DFT results

compound & space group & case & functional & remark & result \\
\hline
HfO$_2$ (amorphous) on WSe$_2$ (monolayer) & - & Hf atom (bonded to 7 O at 1.98 to 2.34 Å; 2.0 Å from the defect's centre; 2.9 Å into the amorphous HfO2 from the interface) at an O dangling bond (backed by two Hf) (charge -1; 1.6 Å into the amorphous HfO2 from the interface) in a stack & r2SCAN ΔSCF on HSE06+D3(BJ) geometries & atoms' shifts narrowly missed their lab check; one small model of the interface; the frozen core made Hf's shifts 21% too large in test molecules & Hf 4f core-electron binding energy shift (ΔCEBE), zeroed at the interior average of the amorphous HfO$_2$ film without the defect 0.06 eV \\
monoclinic HfO$_2$ & P2$_1$/c, #14 & N–vacancy defect pair (N$_{O}$–V$_{O}$), charge +1, on the O site with 3 Hf at 2.04 to 2.14 Å and the O site with 4 Hf at 2.14 to 2.25 Å, atom: Hf with 5 O at 2.05 to 2.25 Å and 1 N at 2.07 Å, 2.1 Å from the defect & HSE06 ΔSCF on r2SCAN geometries & such values missed their lab check, which had only other elements; the frozen core may make Hf's shifts 10 to 20% too large & Hf 4f XPS chemical shift relative to the defect-free host -0.18 eV \\
monoclinic HfO2(010) between TiN(001) electrodes with 3.7 more O per nm² & - & Hf atom (bonded to 5 O at 1.99 to 2.19 Å and 1 F at 2.02 Å; bonded to the added F; 3.6 Å into the monoclinic HfO2(010) from the electrode's outer plane) at interstitial F (2.6 Å into the monoclinic HfO2(010) from the electrode's outer plane) in a stack & LAK ΔSCF on r2SCAN geometries & atoms' shifts narrowly missed their lab check; one small model of the interface; includes a wider rearrangement of the stack; without the defect, a final state screened by an electron from the metal, up to 1 eV under the poorly screened one; the frozen core made Hf's shifts 21% too large in test molecules & change in the same atom's Hf 4f binding energy on introducing the defect -0.13 eV \\
o-Hf$_{0.5}$Zr$_{0.5}$O$_2$(100) on a-Al$_2$O$_3$ & - & Hf atom (bonded to 7 O at 2.02 to 2.28 Å; 6.4 Å into the orthorhombic Hf0.5Zr0.5O2 from the interface) in a stack & r2SCAN ΔSCF on HSE06 geometries & atoms' shifts narrowly missed their lab check; one small model of the interface; the alloy is an ordered stand-in; the frozen core made Hf's shifts 21% too large in test molecules & Hf 4f binding energy minus its mean value inside the orthorhombic Hf$_{0.5}$Zr$_{0.5}$O$_2$ -0.06 eV \\
amorphous HfO$_2$/amorphous Al$_2$O$_3$ heterostructure & - & Hf atom (bonded to 5 O at 2.02 to 2.46 Å and 1 Hf at 3.43 Å; 1.7 Å from the defect's centre; 4.4 Å into the amorphous HfO2 from the interface) at an O vacancy (charge 0; 3.1 Å into the amorphous HfO2 from the interface) in a stack & HSE06 ΔSCF & atoms' shifts narrowly missed their lab check; one small model of the interface; the frozen core made Hf's shifts 21% too large in test molecules & change in the same atom's Hf 4f binding energy on introducing the defect -0.42 eV \\
m-HfO$_2$(001) on a-SiO$_2$ & - & added Hf atom (bonded to 6 O at 1.92 to 2.23 Å; 1.1 Å into the amorphous SiO2 from the interface) at interstitial Hf (charge -2; 1.1 Å into the amorphous SiO2 from the interface) in a stack & HSE06 ΔSCF & atoms' shifts narrowly missed their lab check; one small model of the interface; includes a wider rearrangement of the stack; atoms move off their sites; the frozen core made Hf's shifts 21% too large in test molecules; includes this model's interface dipole & E$_B$(Hf 4f) − mean E$_B$(Hf 4f, interior of defect-free monoclinic HfO$_2$) -1.46 eV \\
W(110)/a-HfO$_2$/W(110) & - & Hf atom (bonded to 4 O at 1.95 to 2.21 Å and 2 W at 2.87 to 3.38 Å; 2.7 Å into the amorphous HfO2 from the electrode's outer plane) in a stack & r2SCAN ΔSCF & atoms' shifts narrowly missed their lab check; one small model of the interface; the stack has a lower, rebuilt form; a final state screened by an electron from the metal, up to 1 eV under the poorly screened one; the shift's zero is unsure by a few tenths of an eV; the frozen core made Hf's shifts 21% too large in test molecules & ΔE$_B$(Hf 4f) relative to the a-HfO$_2$ average taken 3–5.5 Å from the metal electrode -1.18 eV \\
HfO2 on GaAs(110) & - & Hf atom (bonded to 7 O at 2.06 to 2.27 Å; 5.2 Å into the amorphous HfO2 from the interface) in a stack & PBEsol ΔSCF on HSE06 geometries & atoms' shifts narrowly missed their lab check; one small model of the interface; a final state kept from drawing electrons into an empty level; the frozen core made Hf's shifts 21% too large in test molecules & Hf 4f CLS vs. mean BE inside a-HfO$_2$ 0.15 eV; initial-state (IS) term of the Hf 4f core-level shift (CLS) with the mean line inside the amorphous HfO$_2$ taken as zero 0.16 eV; screening contribution to the Hf 4f binding energy shift relative to the average in the amorphous HfO$_2$ interior -0.01 eV \\
monoclinic HfO2(010) between Pt(111) electrodes & - & Hf atom (bonded to 7 O at 2.05 to 2.22 Å; 5.3 Å into the monoclinic HfO2(010) from the electrode's outer plane) in a stack & PBEsol ΔSCF on r2SCAN geometries & atoms' shifts narrowly missed their lab check; one small model of the interface; the shift's zero is unsure by a few tenths of an eV; the frozen core made Hf's shifts 21% too large in test molecules & core-level shift (CLS) of Hf 4f from its mean binding energy in (010)-oriented monoclinic HfO$_2$ between 3 and 5.5 Å from the metal -0.16 eV; Hf 4f initial-state shift with respect to the average binding energy in monoclinic HfO$_2$(010) at 3–5.5 Å from the metal -0.21 eV; Hf 4f binding-energy shift due to final-state screening, relative to the mean line in the monoclinic HfO$_2$(010) at distances of 3 to 5.5 Å from the metal 0.05 eV \\
amorphous HfO$_2$/amorphous In$_2$O$_3$ heterostructure & - & Hf atom (bonded to 6 O at 2.03 to 2.12 Å; 2.8 Å into the amorphous HfO2 from the interface) in a stack & PBEsol ΔSCF on HSE06 geometries & atoms' shifts narrowly missed their lab check; one small model of the interface; the frozen core made Hf's shifts 21% too large in test molecules & Hf 4f CLS vs. mean BE inside a-HfO$_2$ -0.55 eV; initial-state (IS) term of the Hf 4f core-level shift (CLS) with the mean line inside the amorphous HfO$_2$ taken as zero -0.58 eV; screening contribution to the Hf 4f binding energy shift relative to the average in the amorphous HfO$_2$ interior 0.03 eV \\
o-Hf$_{0.5}$Zr$_{0.5}$O$_2$(100) on a-SiO$_2$ & - & Hf atom (bonded to 7 O at 2.04 to 2.28 Å; 2.5 Å from the defect's centre; 1.4 Å into the orthorhombic Hf0.5Zr0.5O2 from the interface) at an O vacancy (charge 0; 0.7 Å into the amorphous SiO2 from the interface) in a stack & PBEsol ΔSCF on HSE06 geometries & atoms' shifts narrowly missed their lab check; one small model of the interface; the alloy is an ordered stand-in; atoms move off their sites; the frozen core made Hf's shifts 21% too large in test molecules & change in the same atom's Hf 4f binding energy on introducing the defect -0.18 eV; Hf 4f ΔBE, initial-state part (with defect minus without, same atom) -0.20 eV; final-state relaxation contribution to the Hf 4f BE shift vs. the same atom with no defect 0.02 eV \\
amorphous HfO$_2$/amorphous InGaZn$_4$O$_7$ heterostructure & - & Hf atom (bonded to 8 O at 2.05 to 2.49 Å; 5.9 Å into the amorphous HfO2 from the interface) in a stack & r2SCAN ΔSCF on HSE06 geometries & atoms' shifts narrowly missed their lab check; one small model of the interface; the frozen core made Hf's shifts 21% too large in test molecules & Hf 4f CLS vs. mean BE inside a-HfO$_2$ -0.29 eV \\
Ru(0001)/a-HfO$_2$/Ru(0001) & - & Hf atom (bonded to 5 O at 2.09 to 2.15 Å and 2 Ru at 2.86 to 3.27 Å; 2.0 Å from the defect's centre; 2.6 Å into the amorphous HfO2 from the electrode's outer plane) at an O vacancy (2.2 Å into the amorphous HfO2 from the electrode's outer plane) in a stack & PBEsol ΔSCF on r2SCAN geometries & atoms' shifts narrowly missed their lab check; one small model of the interface; the stack has a lower, rebuilt form; includes a wider rearrangement of the stack; a final state screened by an electron from the metal, up to 1 eV under the poorly screened one; the shift's zero is unsure by a few tenths of an eV; the frozen core made Hf's shifts 21% too large in test molecules & shift in the hafnium 4f core-electron binding energy from its mean between 3 and 5.5 Å from the metal in defect-free amorphous HfO$_2$ -0.30 eV; Hf 4f ΔBE, initial-state part (ref. mean line 3–5.5 Å from the metal in defect-free a-HfO$_2$) 0.28 eV; final-state contribution to the Hf 4f core-level shift relative to the average line 3 to 5.5 Å from the metal in defect-free amorphous HfO$_2$ -0.58 eV \\
ZrHfO$_4$ & Pc, #7 & F–Si defect pair (F$_{O}$–Si$_{Hf}$), polar orthorhombic phase, Hf and Zr in alternate (001) planes, charge +1, on the O site with 2 Hf at 2.04 to 2.13 Å and 1 Zr at 2.17 Å, atom: Hf with 1 F at 2.07 Å and 6 O at 2.10 to 2.22 Å, 2.1 Å from the defect & PBEsol ΔSCF on r2SCAN geometries & such values missed their lab check, which had only other elements; the frozen core may make Hf's shifts 10 to 20% too large & Hf 4f XPS chemical shift relative to the defect-free host 0.36 eV \\
amorphous HfO$_2$/amorphous InGa$_3$Zn$_2$O$_8$ heterostructure & - & Hf atom (bonded to 6 O at 2.02 to 2.29 Å; 2.2 Å from the defect's centre; 5.0 Å into the amorphous HfO2 from the interface) at an O vacancy (charge +2; 5.8 Å into the amorphous HfO2 from the interface) in a stack & r2SCAN ΔSCF on HSE06 geometries & atoms' shifts narrowly missed their lab check; one small model of the interface; the frozen core made Hf's shifts 21% too large in test molecules & change in the same atom's Hf 4f binding energy on introducing the defect 0.53 eV \\
HfSiO$_4$ on (001)-oriented Si & - & Hf atom (bonded to 5 O at 1.94 to 2.22 Å; 6.9 Å into the amorphous HfSiO4 from the interface) in a stack & PBEsol ΔSCF on HSE06 geometries & atoms' shifts narrowly missed their lab check; one small model of the interface; a final state kept from drawing electrons into an empty level; the frozen core made Hf's shifts 21% too large in test molecules & Hf 4f CLS vs. mean BE inside a-HfSiO$_4$ 0.08 eV; initial-state (IS) term of the Hf 4f core-level shift (CLS) with the mean line inside the amorphous HfSiO$_4$ taken as zero -0.11 eV; screening contribution to the Hf 4f binding energy shift relative to the average in the amorphous HfSiO$_4$ interior 0.19 eV \\
orthorhombic Hf0.5Zr0.5O2 between TiN(111) electrodes with 5.6 more O per nm² & - & Hf atom (bonded to 1 H at 1.95 Å and 5 O at 2.04 to 2.17 Å; bonded to the added H; 3.0 Å into the orthorhombic Hf0.5Zr0.5O2 from the electrode's outer plane that the polarization points towards) at interstitial H (2.5 Å into the orthorhombic Hf0.5Zr0.5O2 from the electrode's outer plane that the polarization points towards) in a stack & PBEsol ΔSCF on r2SCAN geometries & atoms' shifts narrowly missed their lab check; one small model of the interface; the oxide has a head-to-head domain wall; without the defect, a final state screened by an electron from the metal, up to 1 eV under the poorly screened one; a final state screened by an electron from the metal, up to 1 eV under the poorly screened one; the frozen core made Hf's shifts 21% too large in test molecules & change in the same atom's Hf 4f binding energy on introducing the defect -0.20 eV; Hf 4f ΔBE, initial-state part (with defect minus without, same atom) -0.41 eV; final-state relaxation contribution to the Hf 4f BE shift vs. the same atom with no defect 0.21 eV \\